Simulation summary

Hf3Zr2S4Se6 in Cm by PET-OMAD-S (machine-learned potential) (remark: doubtful: it includes the strain energy of another functional's geometry) => heat of formation -1.44 eV/atom
Ni9Ga3B2C in P-3m1 by r2SCAN+rVV10 (remark: doubtful: it includes the strain energy of another functional's geometry) => heat of formation -0.15 eV/atom
Sc7TiMo2Al6 in C2 by PET-OMAD-S (machine-learned potential) => heat of formation -0.34 eV/atom
Cd4ZnTe5 in I-4 by GGA-PBEsol => heat of formation -0.38 eV/atom
Ba2IrZn6 in P-3m1 by HSE06 hybrid DFT => heat of formation -0.17 eV/atom
TiTaIr2 in P4/mmm by r2SCAN meta-GGA => heat of formation -0.80 eV/atom
Ba2Bi2S5 in C2/m by GGA-PBEsol => heat of formation -1.16 eV/atom
CuHg2GaTe3S in Cm by SevenNet-0 (machine-learned potential) => heat of formation -0.25 eV/atom
imiterite (Ag2HgS2) by r2SCAN+SOC (remark: doubtful: it includes the strain energy of another functional's geometry) => heat of formation -0.19 eV/atom
LaCuIn in P-62m by BEEF-vdW (remark: doubtful: it includes the strain energy of another functional's geometry) => heat of formation -0.40 eV/atom
AuSn2Sb in R-3m by PET-OMat-S (machine-learned potential) => heat of formation -0.10 eV/atom
Ba4S3O in P-43m by WC (remark: doubtful: it includes the strain energy of another functional's geometry) => heat of formation -1.99 eV/atom
Na4Y2ScInSe8 in C2/m by r2SCAN meta-GGA => heat of formation -1.70 eV/atom
Au12InSi in R-3 by r2SCAN meta-GGA (remark: doubtful: it relaxed to a cell whose proportions differ from the given one's by over 8%) => heat of formation 0.01 eV/atom
CrWB8 in Pmmm by r2SCAN meta-GGA => heat of formation -0.18 eV/atom
Ce2YCd9 in Immm by HSE06 hybrid DFT (remark: doubtful: it includes the strain energy of another functional's geometry) => heat of formation -0.44 eV/atom
Ir4Al3Sn3 in P2/m by r2SCAN meta-GGA => heat of formation -0.49 eV/atom
Ca3Cu2Ga9 in Immm by r2SCAN meta-GGA => heat of formation -0.43 eV/atom
NbIr in P2_1/m by HSE06 hybrid DFT (remark: doubtful: it includes the strain energy of another functional's geometry) => heat of formation -0.66 eV/atom
Al2Ti2GeO9 in C2/m by HSE06 hybrid DFT => heat of formation -2.64 eV/atom
Hf2Zr3C5 in C2/m by HSE06 hybrid DFT (remark: doubtful: it includes the strain energy of another functional's geometry) => heat of formation -1.03 eV/atom
YBiO2I2 in P4mm by r2SCAN+rVV10 (remark: doubtful: it includes the strain energy of another functional's geometry) => heat of formation -2.23 eV/atom
Ti5Rh4Pt in P4/mmm by WC (remark: doubtful: it includes the strain energy of another functional's geometry) => heat of formation -0.79 eV/atom
Cu8Zn2GaGe in P-1 by MACE-MPA-0 (machine-learned potential) => heat of formation -0.05 eV/atom
Nb3Mo2CrC6 in C2/m by GGA-PBEsol => heat of formation -0.05 eV/atom
BaSr3PBr5 in Imm2 by GGA-PBEsol => heat of formation -2.05 eV/atom
Sc5Co4Pd in P4/mmm by PET-OMat-S (machine-learned potential) => heat of formation -0.47 eV/atom
Sr8Ir4Co3Pt in R3m by r2SCAN meta-GGA (remark: doubtful: it includes the strain energy of another functional's geometry) => heat of formation -0.26 eV/atom
IrPt3 in Pm-3m by HSE06 hybrid DFT (remark: doubtful: it includes the strain energy of another functional's geometry) => heat of formation 0.09 eV/atom
BeZnS2 in Cm by r2SCAN+D4 => heat of formation -1.15 eV/atom
Mg4AgGa5 in P4/mmm by vdW-DF2 (remark: doubtful: it includes the strain energy of another functional's geometry) => heat of formation 0.01 eV/atom
Hf2Sn3Se10 in C2/m by HSE06+D3(BJ) (remark: doubtful: it includes the strain energy of another functional's geometry) => heat of formation -0.78 eV/atom